Calculated properties

Calculations on gaseous Co(CO)2(NO)(py) (name: dicarbonyl(nitrosyl)(pyridine)cobalt) with B2GP-PLYP-D3(BJ)//ωB97X-D3(BJ) (remark: not checked against measurements) yield an adiabatic ionization energy of 7.27 eV, a vertical electron affinity of -0.07 eV, an adiabatic electron affinity (the anion is in loosely held pieces) of 0.80 eV and an anion vertical detachment energy (the anion is in loosely held pieces) of 2.14 eV.